{"compound": "Ba3Pd3Cu", "system": "thin (001)-oriented layer, about 15 Å thick, orientation given in the ordered crystal's axes, with zinc in place of the outermost palladium", "method": "DFT (PBEsol)", "E_vac − E_F [eV]": 2.7}
{"compound": "MnPdS2(11-20) surface", "space_group": "R-3m, No. 166", "system": "6.2 Å thick", "method": "DFT (PBEsol)", "E_vac − E_F [eV]": 5.1}
{"compound": "RhPt(10-11) surface", "space_group": "R-3m, No. 166", "system": "9.4 Å thick", "method": "WC", "E_vac − E_F [eV]": 5.3}
{"compound": "CoAu5In4(010) surface", "space_group": "Cm, No. 8", "system": "4.4 Å thick", "method": "r2SCAN meta-GGA", "E_vac − E_F [eV]": 4.5}